Computed values

Formula; Space group; Case; Theory; Remark; Specific surface energy [J m-2]
(1 0 0)-oriented Nb6NiCu surface; I4/mmm; 11.6 Å film; HSE06; doubtful: it includes the strain energy of another functional's geometry; 2.3